Calculated properties

Formula & Symmetry & Case & Theory & Remark & Result \\
\hline
trigonal InGaSTe & P3̄m1, #164 & -1% equibiaxial strain in (0001) & HSEsol & - & computed lowest direct band-gap energy E_dir 0.378 eV \\
CaLa2GeO & P4/mmm & - & HSE06 & - & near-Fermi-level density of states (DOS, window half-width ≈ 0.2 eV) 0.668 states/eV per atom \\
TaCu5 & P4/mmm & - & HSEsol+SOC & - & near-Fermi-level density of states (DOS, window half-width ≈ 0.2 eV) 0.441 states/eV per atom \\
tetragonal RhNi₂Co₃ & P4/mmm, #123 & - & r2SCAN & - & softest optical mode frequency at q = 0 (negative if unstable) 101.5 1/cm \\
rhombohedral GaInS₂ & R3̄m, #166 & - & PBEsol & - & B0 60 GPa \\
rhombohedral SnSi₃ & R3m, #160 & - & PBEsol on HSE06 bands+SOC & doubtful: the k-mesh, or the interpolation on it, may be too coarse & orientation-averaged mobility of holes at 300 K 2774 cm² V⁻¹ s⁻¹; hole mobility in the ab plane at 300 K 3768 cm² V⁻¹ s⁻¹; μh along c at 300 K 783.9 cm² V⁻¹ s⁻¹; ⟨μh⟩ in the strained plane (300 K) 3768 cm² V⁻¹ s⁻¹; μh (300 K, perpendicular to the strained plane) 783.9 cm² V⁻¹ s⁻¹ \\
tetragonal BaZn₂GaGe & I4̄m2, #119 & - & LDA (VWN) & - & near-Fermi-level density of states (DOS, window half-width ≈ 0.2 eV) 0.418 states/eV per atom \\
tetragonal YbNi₂Si₂ & I4/mmm, #139 & -0.75% equibiaxial strain in (100) & r2SCAN & - & cell length c 9.485 Å; density ρ 7.923 g/cm3; average nearest-neighbour interatomic distance 2.419 Å; shortest bond length from Yb to its first coordination sphere 3.021 Å; maximum first-shell bond length around ytterbium 3.090 Å; strain along the (100) plane normal 0.592 % \\
Cd7S2Te5 & R3m & - & r2SCAN & - & effective mass of electrons 0.11 m_0 \\
orthorhombic Zr₂AuZn & Pmmm, #47 & - & PET-OMat-S (machine-learned potential) & - & B0 110 GPa \\
TiV2O4 & Imma & - & r2SCAN & doubtful & hole eff. mass (directional harmonic avg.) 2.242 m_0 \\
tetragonal V₂Sn & I4/mmm, #139 & -1% equibiaxial strain in (100) & r2SCAN & without LO-TO splitting & highest optical phonon frequency at Γ 268 1/cm \\